DFT results

2H-SiC in P63mc, +3% biaxial strain in the (0001) plane / PBE0@PBE / theoretical E_g 3.91 eV; vs measured: unstrained SiC (2H, P63mc): band gap 3.2 eV
zincblende AlP in #216 / PET-MAD-S 1.6+D3(BJ) (machine-learned potential) / average κ_L at 300 K 121.0 W/m-K / lattice thermal conductivity (κ_xx + κ_yy + κ_zz)/3 at 300 K with one isotope per element 121.0 W/m-K; vs measured: thermal conductivity 0.9 W/(cm K) (zincblende)